Calculated properties

## tetragonal ordered Hf<sub>0.75</sub>Zr<sub>0.25</sub>O<sub>2</sub> (P-42m), +2% biaxial strain parallel to (001)
HSE06@PBE results
theoretical minimum direct band gap: 6.070 eV

## TlBiSe2 (R-3m)
DFT-HSE06 results
theoretical minimum direct band gap: 0.612 eV